Crystal; Symmetry; System; Functional; Remark; Result
orthorhombic AlPd5; Cmmm, #65; -; MS-B86bl; doubtful: the average over energy may be far from the value at the Fermi level itself, and can even change the other way; DOS within ~0.2 eV of EF 0.873 states/eV per atom
monoclinic BiNa5O5; C2/m, #12; -; r²SCAN; -; "cell parameter a 10.83 angstrom; b lattice parameter 4.526 angstrom; c lattice constant 6.496 angstrom; ρ_calc 4.448 g/cm³; nearest-neighbor distance averaged over all atoms 2.206 angstrom; ∠(a, c) of the conventional cell 108.6 °"
rhombohedral BiAu2AgBa4; R3m, #160; R3m ordering, 50% unlike pairs; HSE12s; -; DOS within ~0.4 eV of EF 0.545 states/eV per atom
tetragonal Pd2GdP2; I4/mmm, #139; constrained to the GdNi2P2 lattice; HSE; -; calculated band gap 0.00 eV
monoclinic TiPbAs2O8; C2/m, #12; -; LDA; -; enthalpy of formation -2.00 eV atom⁻¹
trigonal ZrHf3S7Se; P3m1, #156; -; rev-vdW-DF2; -; enthalpy of formation -1.68 eV atom⁻¹
Cs3KRb2Se6; Imm2; on the lattice of Cs3KRb2S6; GGA-PBEsol; -; "nearest-neighbor distance averaged over all atoms 2.850 angstrom; average distance from the Se site to its first coordination shell 2.374 angstrom"
rhombohedral NiCo3Zr2; R-3m, #166; biaxially strained by +1.5% in the (10-10) plane, cell otherwise fixed; r²SCAN; -; "nearest-neighbor distance averaged over all atoms 2.577 angstrom; smallest first-neighbour distance of zirconium 2.849 angstrom; distance from zirconium to the furthest atom in its first coordination sphere 3.011 angstrom"